First-principles data

SiH2I adsorbed on a silicon-terminated CoSi2(111) slab precovered with 6.3 iodine atoms per nm², 1.12 nm² cell
functional: rev-vdW-DF2
shortest bond from adsorbate Si to surface Co: 2.29 Å
shortest bond from adsorbate Si to surface Si: 2.88 Å
longest Si-H bond length within the adsorbate: 1.50 Å
Si-I bond length within the adsorbate: 2.61 Å

Si2H6 adsorbed on the Co/Si-terminated CoSi(100) surface
functional: rev-vdW-DF2
remark: some starts fell apart, so it may be short-lived
shortest bond from adsorbate Si to surface Co: 2.26 Å
shortest bond from adsorbate Si to surface Si: 2.47 Å
shortest bond from adsorbate H to surface Co: 1.53 Å
longest Si-H bond length within the adsorbate: 1.78 Å
Si-Si bond length within the adsorbate: 2.64 Å